Calculated properties

Within r2SCAN+U shifted to the HSE06 gap, CsNa2Fe3(P2O7)2Cl (space group C2/c) is found to have a photon energy hν at the 1 per micron onset of direct absorption of 5.52 eV, a calculated E_onset − Eg of 1.28 eV, a photon energy hν at the 10 per micron onset of direct absorption of 6.07 eV, a 589 nm absorption coefficient due to k-conserving transitions of 0.00 per μm and an ideal PCE at 0.5 μm absorber thickness (direct transitions only) of 0.0 %.
LiMgInF6 (space group P42nm) was studied in r2SCAN shifted to the HSE06 gap, where its photon energy hν at the 1 per micron onset of direct absorption equals 7.95 eV, its calculated E_onset − Eg equals 0.33 eV, its photon energy hν at the 10 per micron onset of direct absorption equals 8.38 eV, its 589 nm absorption coefficient due to k-conserving transitions equals 0.00 per μm and its ideal PCE at 0.5 μm absorber thickness (direct transitions only) equals 0.0 %.
Within r2SCAN+rVV10 shifted to the HSE06 gap, C12H9Br2O4P (space group Pc) is found to have a photon energy hν at the 1 per micron onset of direct absorption of 5.05 eV, a calculated E_onset − Eg of 0.06 eV, a photon energy hν at the 10 per micron onset of direct absorption of 5.16 eV, a 589 nm absorption coefficient due to k-conserving transitions of 0.00 per μm and an ideal PCE at 0.5 μm absorber thickness (direct transitions only) of 0.0 %.
Within r2SCAN+rVV10 shifted to the HSE06 gap, TlH2SCl (space group Pmma) is found to have a photon energy hν at the 1 per micron onset of direct absorption of 3.71 eV, a calculated E_onset − Eg of 0.09 eV, a photon energy hν at the 10 per micron onset of direct absorption of 4.48 eV, a 589 nm absorption coefficient due to k-conserving transitions of 0.00 per μm and an ideal PCE at 0.5 μm absorber thickness (direct transitions only) of 0.5 %.